First-principles data

CuZrF6 (I4/m) by rev-vdW-DF2 -> formation energy -2.95 eV atom⁻¹